crystal; space group; method; result
cubic F1 Na3 Po1; No. 221; r2SCAN shifted to the HSE06 gap; "long-wavelength index of refraction 2.13; high-frequency dielectric constant ε∞ 4.53; refractive index at 589 nm 2.30; photon energy at which the direct absorption coefficient reaches 1 μm⁻¹ 2.55 eV; theoretical E_onset − Eg 0.37 eV; photon energy at which the direct absorption coefficient reaches 10 μm⁻¹ 3.29 eV"
monoclinic Ga3 N1 O3; No. 6; r2SCAN shifted to the HSE06 gap; "long-wavelength index of refraction 1.87; high-frequency dielectric constant ε∞ 3.49; refractive index at 589 nm 1.91; optical anisotropy Δn in the long-wavelength limit 0.034; refractive-index anisotropy at 589 nm 0.026; photon energy at which the direct absorption coefficient reaches 1 μm⁻¹ 3.11 eV"
FeAlO2Cl2; Pmm2; r2SCAN+U+rVV10 shifted to the HSE06 gap; "long-wavelength index of refraction 1.94; high-frequency dielectric constant ε∞ 3.78; refractive index at 589 nm 2.02; optical anisotropy Δn in the long-wavelength limit 0.096; refractive-index anisotropy at 589 nm 0.096; constringence 16"
Ba3ZnTiWO9; P63mc; r2SCAN shifted to the HSE06 gap; "long-wavelength index of refraction 2.09; high-frequency dielectric constant ε∞ 4.38; refractive index at 589 nm 2.14; optical anisotropy Δn in the long-wavelength limit 0.012; refractive-index anisotropy at 589 nm 0.012; constringence 29"
monoclinic cesium copper gold phosphide Cs₄CuAuP₂; No. 12; r2SCAN+rVV10 shifted to the HSE06 gap; "long-wavelength index of refraction 2.59; high-frequency dielectric constant ε∞ 6.69; refractive index at 589 nm 3.06; optical anisotropy Δn in the long-wavelength limit 0.453; refractive-index anisotropy at 589 nm 1.032; photon energy at which the direct absorption coefficient reaches 1 μm⁻¹ 1.63 eV"
monoclinic C₈H₄K₂O₄; No. 14; r2SCAN+rVV10 shifted to the HSE06 gap; "long-wavelength index of refraction 1.72; high-frequency dielectric constant ε∞ 2.96; refractive index at 589 nm 1.76; optical anisotropy Δn in the long-wavelength limit 0.281; refractive-index anisotropy at 589 nm 0.316; constringence 24"
orthorhombic B3 H2 Na3 O7; No. 62; r2SCAN shifted to the HSE06 gap; "long-wavelength index of refraction 1.51; high-frequency dielectric constant ε∞ 2.28; refractive index at 589 nm 1.52; optical anisotropy Δn in the long-wavelength limit 0.072; refractive-index anisotropy at 589 nm 0.074; constringence 76"
rhombohedral cesium cerium actinium sulfide Cs₃CeAc₃S₈; No. 166; r2SCAN+rVV10 shifted to the HSE06 gap; "long-wavelength index of refraction 2.05; high-frequency dielectric constant ε∞ 4.22; refractive index at 589 nm 2.17; optical anisotropy Δn in the long-wavelength limit 0.125; refractive-index anisotropy at 589 nm 0.178; photon energy at which the direct absorption coefficient reaches 1 μm⁻¹ 2.75 eV"
Zr2N2S; P63/mmc; r2SCAN shifted to the HSE06 gap; "long-wavelength index of refraction 2.82; high-frequency dielectric constant ε∞ 7.93; refractive index at 589 nm 2.98; optical anisotropy Δn in the long-wavelength limit 0.012; refractive-index anisotropy at 589 nm 0.024; photon energy at which the direct absorption coefficient reaches 1 μm⁻¹ 3.32 eV"
hexagonal O1 S1 Sr1 Zn1; No. 186; r2SCAN shifted to the HSE06 gap; "long-wavelength index of refraction 2.07; high-frequency dielectric constant ε∞ 4.27; refractive index at 589 nm 2.13; optical anisotropy Δn in the long-wavelength limit 0.134; refractive-index anisotropy at 589 nm 0.158; constringence 22"
Ta4S9Br8; I4mm; r2SCAN+rVV10 shifted to the HSE06 gap; "long-wavelength index of refraction 2.58; high-frequency dielectric constant ε∞ 6.65; refractive index at 589 nm 2.12; optical anisotropy Δn in the long-wavelength limit 0.260; refractive-index anisotropy at 589 nm 0.662; photon energy at which the direct absorption coefficient reaches 1 μm⁻¹ 1.87 eV"
TlThSe2Cl; P21/m; r2SCAN+rVV10 shifted to the HSE06 gap; "long-wavelength index of refraction 2.41; high-frequency dielectric constant ε∞ 5.82; refractive index at 589 nm 2.60; optical anisotropy Δn in the long-wavelength limit 0.230; refractive-index anisotropy at 589 nm 0.314; constringence 9.6"
CsRbPtSe2; Imm2; r2SCAN+rVV10 shifted to the HSE06 gap; "long-wavelength index of refraction 2.37; high-frequency dielectric constant ε∞ 5.61; refractive index at 589 nm 2.56; optical anisotropy Δn in the long-wavelength limit 0.598; refractive-index anisotropy at 589 nm 0.810; photon energy at which the direct absorption coefficient reaches 1 μm⁻¹ 2.72 eV"
tetragonal strontium osmium fluoride SrOs₂F₁₁; No. 140; r2SCAN shifted to the HSE06 gap; "long-wavelength index of refraction 2.47; high-frequency dielectric constant ε∞ 6.12; refractive index at 589 nm 1.50; optical anisotropy Δn in the long-wavelength limit 1.170; refractive-index anisotropy at 589 nm 0.245; photon energy at which the direct absorption coefficient reaches 1 μm⁻¹ 0.64 eV"
SrUO3; Pnma; r2SCAN+U shifted to the HSE06 gap; "long-wavelength index of refraction 2.00; high-frequency dielectric constant ε∞ 4.01; refractive index at 589 nm 2.07; optical anisotropy Δn in the long-wavelength limit 0.023; refractive-index anisotropy at 589 nm 0.026; photon energy at which the direct absorption coefficient reaches 1 μm⁻¹ 2.87 eV"
monoclinic lithium cerium samarium selenide Li₂CeSmSe₄; No. 10; r2SCAN shifted to the HSE06 gap; "long-wavelength index of refraction 2.31; high-frequency dielectric constant ε∞ 5.32; refractive index at 589 nm 2.41; optical anisotropy Δn in the long-wavelength limit 0.094; refractive-index anisotropy at 589 nm 0.117; photon energy at which the direct absorption coefficient reaches 1 μm⁻¹ 2.64 eV"
trigonal potassium silver palladium fluoride KAgPdF₆; No. 149; r2SCAN shifted to the HSE06 gap; "long-wavelength index of refraction 1.68; high-frequency dielectric constant ε∞ 2.84; refractive index at 589 nm 1.80; optical anisotropy Δn in the long-wavelength limit 0.166; refractive-index anisotropy at 589 nm 0.290; constringence 4.4"
tetragonal Cs1 F7 Ge1 Rb2; No. 127; r2SCAN shifted to the HSE06 gap; "long-wavelength index of refraction 1.46; high-frequency dielectric constant ε∞ 2.12; refractive index at 589 nm 1.46; optical anisotropy Δn in the long-wavelength limit 0.006; refractive-index anisotropy at 589 nm 0.006; constringence 99"
orthorhombic cesium lithium yttrium oxide CsLiY₂O₄; No. 63; r2SCAN shifted to the HSE06 gap; "long-wavelength index of refraction 1.89; high-frequency dielectric constant ε∞ 3.55; refractive index at 589 nm 1.92; optical anisotropy Δn in the long-wavelength limit 0.030; refractive-index anisotropy at 589 nm 0.033; constringence 42"
C10H13Br2N; Fdd2; r2SCAN+rVV10 shifted to the HSE06 gap; "long-wavelength index of refraction 1.75; high-frequency dielectric constant ε∞ 3.07; refractive index at 589 nm 1.79; optical anisotropy Δn in the long-wavelength limit 0.141; refractive-index anisotropy at 589 nm 0.167; constringence 25"
monoclinic lanthanum arsenide LaAs₂; No. 14; r2SCAN+rVV10 shifted to the HSE06 gap; "long-wavelength index of refraction 3.91; high-frequency dielectric constant ε∞ 15.3; refractive index at 589 nm 4.42; optical anisotropy Δn in the long-wavelength limit 0.305; refractive-index anisotropy at 589 nm 0.589; photon energy at which the direct absorption coefficient reaches 1 μm⁻¹ 1.24 eV"
CsLiRhF6; P312; r2SCAN shifted to the HSE06 gap; "long-wavelength index of refraction 1.56; high-frequency dielectric constant ε∞ 2.42; refractive index at 589 nm 1.60; optical anisotropy Δn in the long-wavelength limit 0.049; refractive-index anisotropy at 589 nm 0.086; photon energy at which the direct absorption coefficient reaches 1 μm⁻¹ 2.39 eV"
monoclinic potassium lead neptunium sulfide K₃Pb₂NpS₆; No. 12; r2SCAN+rVV10 shifted to the HSE06 gap; "long-wavelength index of refraction 2.53; high-frequency dielectric constant ε∞ 6.40; refractive index at 589 nm 2.73; optical anisotropy Δn in the long-wavelength limit 0.355; refractive-index anisotropy at 589 nm 0.479; photon energy at which the direct absorption coefficient reaches 1 μm⁻¹ 1.47 eV"
rhombohedral chromium molybdenum fluoride CrMoF₆; No. 148; r2SCAN+U shifted to the HSE06 gap; "long-wavelength index of refraction 1.64; high-frequency dielectric constant ε∞ 2.70; refractive index at 589 nm 1.67; optical anisotropy Δn in the long-wavelength limit 0.018; refractive-index anisotropy at 589 nm 0.021; constringence 34"